Computed values

Formula  Space group  Case  Theory  Computed direct gap Eg,dir [eV]
Ge3Si3N8  R3  -3.6% biaxial strain in the (0001) plane  HSE06@PBE  4.835